formula, space group, case, method, remark, result
"slab model of the orthorhombic Pca21 Hf0.5Zr0.5O2 (011) surface (free-standing, 8 cation layers)", -, "clean slab, c as the polar axis, Hf layers alternating with Zr layers", one-shot HSE06 on r2SCAN+rVV10 orbitals and geometries, this method missed its lab check; it may have no barrier to the lower form; only metastable; the k-mesh can miss a band edge, "ionisation energy from the bulk band edge (polarisation's positive face) 6.13 eV; IP (bulk VBM, P⁻ surface) 7.87 eV"
otherwise clean GaP(110), -, "reaction CH3* + H* → CH4(g) (recombinative desorption) at two bonded surface atoms (Ga-CH3 and P-H), slab area 1.25 nm² per cell", r2SCAN+rVV10, -, saddle-point distance R(C···H) of the bond formed in the reaction 1.58 angstrom; TS bond length of the scissile Ga-C bond 2.12 angstrom; TS bond length of the scissile P-H bond 1.71 angstrom; TS imaginary frequency (lower bound) 1146 cm⁻¹
"TiN(100), N→O substituted (2.8 nm⁻²), from the bare surface", -, "recoil ejection of TiO2 from the surface, collective outward surface-normal recoil of 16.18 eV on TiO2 with its co-shared ligands, 3 Ti-N and 8 O-Ti substrate bonds, Ti 0.22 Å below the highest atom, 0.71 nm² cell, 0 K, one trajectory", r2SCAN molecular dynamics, -, pull-back force on TiO2 at 90.34 fs 1.54 eV/Å; pull-back force on TiO2 at 116.22 fs 0.88 eV/Å; pull-back force on TiO2 at 145.8 fs 0.36 eV/Å; pull-back force on TiO2 at 181.32 fs 0.29 eV/Å
Al(CH3)3* → Al(CH3)2* + CH3* on Al-terminated Al3Ta(110) with 8.6 CH3O nm⁻² preadsorbed, -, cell cross-section 1.4 nm^2, RPBE//rev-vdW-DF2, "the layer has a lower arrangement that the search missed; the saddle has no imaginary mode on a rigid slab; the surface itself rearranges; the layer rearranges into a higher form than its reference, and a lower one may exist; getting through the layer probably has a higher barrier", ETS − E(gas-phase reactant) 3.90 eV
α-aluminium oxide, -, "La_Al-C_O pair, charge 0, atom: C with 1 O at 1.71 Å, 3 Al at 1.90 to 1.98 Å and 1 La at 2.19 Å, part of the defect", r2SCAN ΔSCF, "such values missed their lab check; less sure, as charge may have moved towards the hole", C 1s core-level binding energy shift relative to substitutional C on the Al site in charge state +1 -9.20 eV; final-state relaxation contribution to the C 1s BE shift (reference: C on the Al sublattice at charge +1) -0.60 eV
F-43m 3C-SiC with 1.56% V occupancy of the Si site (7.6×10²⁰ cm⁻³), -, "ordered doping, neutral -42m-symmetry centers, lattice parameters constrained to undoped r2SCAN values, excluding spin-orbit coupling", r2SCAN, not checked against measurements, calculated band gap of the pristine host 1.720 eV
wurtzite AlN, P63mc, "C on N's site next to C on N's site, charge +4, Cs symmetry, local vibrational mode: the only one, mainly a stretch of C-C", PBEsol at r2SCAN's lattice, -, ν_harm 1743 cm⁻¹
inverse spinel zinc orthostannate, "P4_122, #91", "point defect As_O, occupying Wyckoff position 8d, a site with 3 Zn and 1 Sn contacts averaging 2.04 Å", r2SCAN with HSE06 band edges, an unsure finite-size correction; the host's gap may be too narrow; this method missed its lab check, transition level (5+/3+) above Ev 1.59 eV; transition level (5+/3+) below Ec 1.68 eV
fluorinated wurtzite ZnO(10-10) with 11.9 F per nm², -, "surface O atom (bonded to 3 Zn; 2.7 Å below the adsorbate-free surface's top heavy atom) beside intact adsorbed aniline, at a coverage of 0.75/nm²", r2SCAN ΔSCF on r2SCAN+rVV10 geometries, "its lab check passed, but had no case like this; the surface is metastable, as it has a lower form; a bond of the surface opens", "O 1s binding energy (referenced to the vacuum level of the adsorbate-free surface, calibrated to one measured line) 536.60 eV; O 1s binding energy shift relative to the substrate peak -0.57 eV; initial-state contribution to the O 1s core-level shift relative to the substrate peak -0.82 eV; final-state term of ΔEB(O 1s) relative to the substrate peak 0.25 eV"
O vacancy with 2 added H near the a-HfO2/a-SiO2 interface (model 2), -, 0.3 Å into the a-HfO2 from interface 1, HSE06, one site in one model; the passivant doesn't stay bonded at the defect, total spin magnetisation in charge state +4 0.00 Bohr magnetons
non-crystalline In-Zn oxide of metal composition In:Zn = 1:2, -, "O atom (bonded to 1 In and 3 Zn; to 2 In and 2 Zn without the defect; 1.51 Å from the defect) at an O vacancy (charge +2; the missing O was bonded to 1 In and 3 Zn; nearest metals Zn at 1.9 Å, Zn at 2.3 Å, In at 2.3 Å, Zn at 2.6 Å and Zn at 2.9 Å)", r2SCAN, "not checked against measurements; a learned potential made the glass; without the cell's charged background, about 0.2 eV higher per unit of positive charge; with the core hole its sign may differ", O 1s XPS binding energy shift (initial-state approximation) referenced to the mean of all O sites in the defect-free film 0.23 eV; initial-state chemical shift of the O 1s XPS binding energy from the same atom's defect-free value 0.57 eV
SiO2 on Si(001), -, "O atom (bonded to 2 Si at 1.62 Å with an angle of 132°; 3.2 Å from the defect's centre; 3.0 Å into the amorphous SiO2 from the interface) at a Si dangling bond (backed by three Si, a model of the Pb1 centre) with added CH3 (charge 0; 0.5 Å into the amorphous SiO2 from the interface) in a stack", HSE06 ΔSCF, atoms' shifts narrowly missed their lab check; one small model of the interface, EB − ⟨EB⟩ for O 1s (average taken inside the amorphous SiO2 without the defect) -0.21 eV